DFT results

HSE06 run on Na4In3GaO8 (space group R-3m) finished: computed band gap = 3.75 eV
r2SCAN run on Ca3Au3Al (space group C2/m) finished: computed band gap = 0.00 eV
HSE06 run on BH2MnO6P (space group P3_221, no. 154) finished: computed band gap = 5.86 eV
r2SCAN run on Fe6GaSc12 (space group Im-3, no. 204) finished: computed band gap = 0.00 eV
HSE06 run on Pt3SnSr2 (space group R-3m, no. 166) finished: computed band gap = 0.00 eV
r2SCAN run on Mg3Ni2Sc2 (space group Cmmm, no. 65) finished: computed band gap = 0.00 eV
r2SCAN run on Ca3Rh4Ge13 (space group Pm-3n) finished: computed band gap = 0.00 eV [observed: band gap = 0 eV (Pr3Rh2Sn13 type, cP40, a metal, no gap)]
HSE06 run on PdCrSbO6 (space group P42nm) finished: computed band gap = 2.13 eV
HSE06 run on Rb4RhAsCl12 (space group P4/mmm) finished: computed band gap = 0.08 eV
HSE06 run on As2K3LiO7 (space group C222_1, no. 20) finished: computed band gap = 5.78 eV
r2SCAN+rVV10 run on AgCl9Hg2Rb3 (space group P-3m1, no. 164) finished: computed band gap = 0.00 eV
HSE06 run on Sr2Ir2O7 (space group Imma) finished: computed band gap = 0.00 eV
r2SCAN+rVV10 run on Br6CeNa2 (space group R-3, no. 148) finished: computed band gap = 1.51 eV
HSE06 run on chromium germanium tritelluride (space group R-3, no. 148) finished: computed band gap = 0.83 eV [observed: band gap = 0.6 eV (indirect, approximate)]
HSE06 run on Li3Pu2S6Ti (space group C2/m, no. 12) finished: computed band gap = 1.37 eV
HSE06 run on BeSe2Zn (space group I-42d, no. 122) finished: computed band gap = 3.61 eV
HSE06 run on Bi2Pd8Te (space group C2/m, no. 12) finished: computed band gap = 0.00 eV
r2SCAN+rVV10 run on AsBa2LiO (space group P2_1/m, no. 11) finished: computed band gap = 1.18 eV
HSE06 run on Br2Cl4Cs2W (space group I4/mmm, no. 139) finished: computed band gap = 1.40 eV
HSE06 run on C2H8N2O7V2Zn2 (space group P21) finished: computed band gap = 4.68 eV
HSE06 run on B4O8Th (space group C2/c, no. 15) finished: computed band gap = 6.86 eV
HSE06 run on S3SnTl2 (space group C2/m, no. 12) finished: computed band gap = 1.40 eV [observed: band gap = 1.44 eV (monoclinic)]
GW (G₀W₀@r2SCAN) run on Pb7SnTe8 (space group Fm-3m) finished: computed band gap = 0.83 eV
r2SCAN+rVV10 run on Pu2S6Tl3Zr (space group C2/m, no. 12) finished: computed band gap = 0.00 eV